Calculated properties

* Pt4Ag2InGa [P4/mmm], 1 + 1 superlattice: PBEsol density of electronic states g(E) within roughly 0.4 eV on either side of the Fermi level 0.266 states/eV per atom
* Cu2AlFeS4 [I-4]: MVS density of electronic states g(E) within roughly 0.4 eV on either side of the Fermi level 0.249 states/eV per atom, spin polarisation near the Fermi level -26.95 %, highest spin moment of any atom 3.681 Bohr magnetons